Compound  Space group  Functional  ΔEf [eV atom⁻¹]
hexagonal InB₂  P6/mmm  RPA@r2SCAN  0.48